Computed values

an isolated slab with 5 metal-atom layers built from bulk P42/nmc ZrO2 in the (101) orientation (indexed on a 3.6 × 3.6 × 5.2 Å cell, with 3 NH3 taken up on each face per 45 Å² cell) was studied in PBEsol on r²SCAN+rVV10 geometries (remark: not checked against measurements; it may have no barrier to the lower form; sensitive to the arrangement of H; only metastable), where its absolute vacuum-level difference between the two surfaces equals 0.00 eV.